[LAK on r2SCAN+rVV10 geometries] 2H-MoTe₂ (space group P63/mmc) with Br replacing 1.56% of the Te atoms (4.1×10²⁰ cm⁻³), bulk van der Waals crystal, ordered neutral dopants, lattice fixed at undoped-host r2SCAN+rVV10 values, 3m site, without spin-orbit coupling (remark: not checked against measurements; another form is close in energy, and other methods may prefer it): energy of the K conduction valley above the CBM, undoped host = 0.171 eV, change on doping of the K conduction-band valley energy relative to EC = 0.004 eV, depth of the K valence valley below the VBM, undoped host = 0.025 eV, Δ(E_VBM − E_K) of the valence valley at K on doping = -0.002 eV
[r2SCAN on r2SCAN+rVV10 geometries] 2H-MoS₂ (space group P63/mmc) with F replacing 2.08% of the S atoms (7.7×10²⁰ cm⁻³), bulk layered material, dopants in the neutral charge state, periodically repeated, pristine-host r2SCAN+rVV10 cell, Cs (m) point symmetry at the dopant site, without SOC (remark: not checked against measurements; another form is close in energy, and other methods may prefer it): energy of the K conduction valley above the CBM, undoped host = 0.065 eV, change on doping of the K conduction-band valley energy relative to EC = -0.002 eV
[LAK on r2SCAN+rVV10 geometries] Se-substituted 2H-MoS₂ (P63/mmc, 6.25% of the S sublattice, 2.3×10²¹ dopants/cm³), neutral dopants periodically arranged in the layered bulk, cell fixed to the undoped r2SCAN+rVV10 one, spin-orbit interaction omitted (remark: not checked against measurements): energy of the K conduction valley above the CBM, undoped host = 0.039 eV, change on doping of the K conduction-band valley energy relative to EC = 0.059 eV